Within HSE06, the O<sub>i</sub>-Si<sub>N</sub> complex in β-trisilicon tetranitride (P6<sub>3</sub>/m) (charge 0, spin 1/2, on the N site with 3 Si at a mean 1.74 Å, about C1 symmetry, nucleus: Si with 1 N at 2.07 Å and 1 Si at 2.27 Å, part of the defect and with the most spin) (remark: this charge is never the stable one) is found to have an integrated spin magnetization in the atom's Voronoi volume of 0.636 electrons, an atomic s spin population ρ<sub>s</sub> (PAW sphere) of 0.004 electrons, a p-projected spin magnetization within the atom's PAW sphere of 0.252 electrons and an atomic d spin population ρ<sub>d</sub> (PAW sphere) of 0.004 electrons.
The point defect Si<sub>Ni</sub> in dinickel silicide (Pnma) (site of multiplicity 4 and symmetry .m., lowest such form found) was studied in PBEsol + dilute-defect thermodynamics (remark: not checked against measurements), where its apparent defect formation energy at 300 °C, stoichiometric composition equals 2.33 eV, its apparent activation energy of defect formation at 300 °C for a 0.2 at.% Ni excess equals 3.24 eV and its apparent activation energy of defect formation at 300 °C for a 0.2 at.% Si excess equals -0.06 eV.
Within CCSD(T)//ωB97X-D3(BJ), the gas-phase electron-impact dissociative ionization CHF<sub>2</sub>CF<sub>2</sub>CH<sub>2</sub>F + e⁻ → CHF<sub>2</sub>⁺ + CH<sub>2</sub>FCF<sub>2</sub> + 2e⁻ (parent molecule: 1,1,2,2,3-pentafluoropropane) is found to have a 0 K thermochemical limit for the reaction of 12.69 eV.
Within HSE06 (relaxed in HSE06), a-In-Ga-Zn-O (In:Ga:Zn = 3:1:2) containing an O_i defect (at a site where it rests at charge 0 as a peroxide ion, with O bonded to Zn at 2.16 Å, In at 2.21 Å, In at 2.40 Å, and O bonded to In at 2.12 Å, In at 2.25 Å, Fermi level at the conduction band minimum, against ½O2) (remark: a learned potential made the glass; not checked against measurements, and a related check on crystals missed; one site in one model) is found to have an E<sub>form</sub>, charge state 0 of 0.65 eV.
A Cl atom (bonded to Ti; one of 2 alike) of gaseous dichlorobis(cyclopentadienyl)titanium (TiCp2Cl2) (isolated molecule) was studied in r²SCAN ΔSCF on r²SCAN+rVV10 geometries, where its Cl 2p3/2 core ionization energy (vacuum-level reference, calibrated using one measured peak) equals 203.78 eV, its ΔBE(Cl 2p3/2) vs. Cl bonded to H in HCl(g) equals -3.61 eV, its Cl 2p3/2 initial-state shift vs. H-bound Cl in HCl(g) equals -1.71 eV and its electronic relaxation part of the chlorine 2p3/2 XPS shift, referenced to Cl attached to H in HCl vapour equals -1.90 eV.
Within r²SCAN with HSE06 band edges + a hydrogenic model with r²SCAN's band mass, the point defect S<sub>N</sub> in boron nitride (F-43m) (in the growth that favours it most, with chemical potentials relative to the elements of -0.71 eV for S and -2.38 eV for N) (remark: not converged with the cell's size; not checked against measurements) is found to have an energy of formation for net charge 0 with the electron chemical potential at the VBM of 7.12 eV.
SiH2Cl2 adsorbed on Si-terminated C54-TiSi2(111) was studied in rev-vdW-DF2 (remark: this method missed its lab check on binding energies; some starts fell apart, so it may be short-lived), where its harmonic ΔG<sub>ads</sub> at 200 °C, 10 Pa equals 0.71 eV, its harmonic ΔG<sub>ads</sub> at 300 °C, 10 Pa equals 0.96 eV and its harmonic ΔG<sub>ads</sub> at 400 °C, 10 Pa equals 1.20 eV.
The N<sub>O</sub>-F<sub>O</sub> complex in polar orthorhombic hafnium(IV) oxide (Pca2<sub>1</sub>) (in its lowest form at each charge) was studied in r2SCAN (remark: not checked against measurements), where its minimum principal component of the elastic dipole tensor for q = 0 (positive = expansive) equals -1.6 eV, its P<sub>2</sub> (q = 0), elastic dipole tensor eigenvalue with P<sub>1</sub> ≤ P<sub>2</sub> ≤ P<sub>3</sub> (positive for expansion) equals 5.1 eV and its largest eigenvalue of the defect force-dipole tensor at charge 0 (positive when the defect expands the lattice) equals 6.0 eV.